Computed values

[r2SCAN with HSE06's opening] amorphous SiO2/largely crystalline HfO2 with an oxide layer of 75% Eu and 25% La (remark: a learned potential made the glass; 4f levels left out): calculated slab gap = 5.091 eV
[r2SCAN+rVV10] orthorhombic Sr2Ta2O7(010)/hexagonal TlInS2(10-12) interface: work of separation = 0.52 J/m², shortest distance across = 2.17 Å, interface dipole = 0.59 eV
[r2SCAN+rVV10 with HSE06 band edges] tetragonal MoSi2(001) on a cubic SrSe(100) substrate (remark: this method failed a lab check: a barrier's change between two metals on one substrate): electron barrier = 0.87 eV, hole barrier = 2.07 eV
[r2SCAN+rVV10] TiN(001) on NaTaO3(120) (orthorhombic perovskite structure) (remark: this method failed a lab check: a work of adhesion's change between two substrates): work of separation = 0.67 J/m², work of adhesion (at most twice the metal's surface energy) = 0.67 J/m², contact angle = 129 degrees
[r2SCAN+rVV10] Au(111) on an O-ended PtCoO2(0001) substrate: work of separation = 1.72 J/m², work of adhesion (at most twice the metal's surface energy) = 1.72 J/m², spacing = 2.27 Å
[HSE06 with spin–orbit coupling] Hg0.3125Cd0.4375Mg0.25S–Zn0.1875Mg0.8125S heterointerface, strained to GaAs (001): electron barrier from the first layer into the second = 1.498 eV, hole barrier from the first layer into the second = 0.804 eV, calculated first layer's gap = 1.857 eV, calculated second layer's gap = 4.159 eV
[r²SCAN] TiAl/AlP(110) contact: interface energy = 0.07 J/m²
[r2SCAN+rVV10 with HSE06 band edges] hexagonal LaZn5(10-10) on a trigonal Er2O2Se(0001) substrate (remark: this method failed a lab check: a barrier's change between two metals on one substrate; 4f levels left out): electron barrier = 1.21 eV, hole barrier = 1.77 eV